Simulation summary

compound  symmetry  method  shear modulus [GPa]  Young's modulus [GPa]
orthorhombic NbTa2  Fmmm, #69  r²SCAN  54  148
V3O5  P-1  r²SCAN+U  92  241
triclinic NiPb15S48  P1, #1  r²SCAN+rVV10  11  28
triclinic ordered Mg0.0625Zn0.9375VO3  P1, #1  r²SCAN+U  49  133
trigonal SnInSb  P3m1, #156  r²SCAN+rVV10  24  62
rhombohedral Ag3Sb4Te8  R-3m, #166  r²SCAN+rVV10  21  56
monoclinic SnAu2Se3  Cc, #9  r²SCAN+rVV10  13  32
monoclinic ZrLa4N4  C2/m, #12  r²SCAN  59  140